DFT results

According to r2SCAN, Ge₂Si₇C [Imm2] has a calculated HOMO-LUMO energy gap ΔEHL of 0.119 eV.
According to HSE06, a neutral missing Se atom (site 6 of 6) in Cd₇SnS₂Se₆ [Cm] (32-site supercell) has a calculated HOMO-LUMO energy gap ΔEHL of 0.000 eV.
According to rVV10, a Bi dopant on a Te site in rock-salt SnTe [Fm3̄m] (1-in-16 replacement) has a calculated HOMO-LUMO energy gap ΔEHL of 0.000 eV.
According to LDA, a neutral Ga vacancy (site 2 of 5) in Ga5NPAs3 [Cm] (30-atom cell) has a calculated HOMO-LUMO energy gap ΔEHL of 0.000 eV.
According to PBEsol, a S dopant on a Cl site in a sheet of CoO₈Cl₂ (1-in-6 replacement) has a calculated HOMO-LUMO energy gap ΔEHL of 0.000 eV.
At the PBEsol level, a neutral missing Zn atom in HgZnSe₂ [Pmn2₁] (32-site supercell) shows a calculated HOMO-LUMO energy gap ΔEHL of 0.000 eV.
According to HSE06, In₂Ga₆AsSb₇ [Cm] has a calculated HOMO-LUMO energy gap ΔEHL of 0.056 eV.
At the HSE12 level, a Mo dopant on a vanadium site in VSe [Cmcm] (1-in-16 replacement) shows a calculated HOMO-LUMO energy gap ΔEHL of 1.829 eV, a total spin moment per cell of 1 μ_B and a largest atomic spin magnetic moment of 2.597 μ_B.